Simulation summary

Al4As3P (P-43m) by r²SCAN -> volume 22.3 Å³ per atom